First-principles data

According to r²SCAN+SOC, a neutral La vacancy (13-fold site) in La2RhPtZn4 [Amm2] (32-atom cell, from the pure elements) (remark: doubtful: it includes the strain energy of another functional's geometry) has a formation energy of 3.21 eV.
At the r²SCAN level, a neutral Ge vacancy (site 1 of 2) in Mn2FeGe3 [Cmmm] (36-atom cell, from the pure elements) shows a formation energy of 2.32 eV.
According to vdW-DF2, a neutral Bi-on-Na antisite (site 1 of 2) in Na2BiInSe4 [P2/m] (32-atom cell, from the pure elements) (remark: doubtful: it includes the strain energy of another functional's geometry) has a formation energy of 2.43 eV.
According to HSE06, Mg_Pd⁰ in Mg-Pd compound Mg₅Pd [P31m] (Mg-rich limit, 72-atom supercell) (remark: doubtful: it includes the strain energy of another functional's geometry) has a formation energy of 0.08 eV.